DFT results

According to r²SCAN, Rh6IrCu in C2/m has a principal component of the electric field gradient at the iridium site of -2.30 ×10²¹ V/m², an EFG asymmetry (Ir) of 0.97, a size of the Ir NMR quadrupolar coupling C_Q of 45.3 MHz and a highest Ir NQR frequency of 26.0 MHz. According to r²SCAN, La2CuSi in P21/m has a principal component of the electric field gradient at the copper site of 6.65 ×10²¹ V/m², an EFG asymmetry (Cu) of 0.62, a size of the Cu NMR quadrupolar coupling C_Q of 35.4 MHz, a highest Cu NQR frequency of 18.8 MHz, a principal component of the electric field gradient at the silicon site of 0.56 ×10²¹ V/m² and an EFG asymmetry (Si) of 0.35.